Compound & Symmetry & Theory & Bulk modulus [GPa] \\
\hline
AlP₃ & R3̄m, #166 & r2SCAN & 74 \\
Sr3Mg2Bi4 & C2/m & r2SCAN+rVV10 & 34 \\
Sc₂YN₃ & Immm, #71 & r2SCAN & 194 \\
Sn₃Y₁₀Te₃ & P6̄2m, #189 & r2SCAN & 64 \\
ordered Hg₀.₅Zn₀.₅S & Pna2₁, #33 & r2SCAN & 68 \\
FeHo₂C₄ & Ibam, #72 & r2SCAN & 158 \\
Ca2Pd2Pt & Immm & r2SCAN & 88 \\
AlCu₂PtSc₄ & R3̄m, #166 & r2SCAN & 102 \\